Simulation summary

Task: estimate the r2SCAN result for Co5Al2GeB2 [#127].
Answer: V/N 10.1 Å^3/atom

Task: estimate the r2SCAN result for Li2MnPoO6 [#34].
Answer: V/N 10.6 Å^3/atom

Task: estimate the r2SCAN result for K4MnNp3O12 [#229].
Answer: V/N 14.9 Å^3/atom

Q: What does r2SCAN give for Hf4GeAs3 [#164]?
A: The V/N is 19.9 Å^3/atom.

Task: estimate the r2SCAN result for Hg2Ta2F11 [#15].
Answer: V/N 16.8 Å^3/atom

Q: What does r²SCAN+rVV10 give for LiPbAcS3 [P21/m]?
A: The V/N is 25.5 Å^3/atom.

Task: estimate the r2SCAN result for Ca5Pd2Si [#140].
Answer: V/N 26.4 Å^3/atom

Q: What does r2SCAN give for Ru2ZrIn [#225]?
A: The V/N is 16.8 Å^3/atom.

Q: What does r²SCAN+rVV10 give for TlSnCl3 [#148]?
A: The V/N is 31.3 Å^3/atom.

Q: What does r2SCAN give for Zr2RhGa2 [P4/mbm]?
A: The V/N is 17.6 Å^3/atom.

Task: estimate the r²SCAN+rVV10 result for C10H9NO5S [P-1].
Answer: V/N 10.0 Å^3/atom

Task: estimate the r2SCAN result for YScPtCu [#38].
Answer: V/N 20.0 Å^3/atom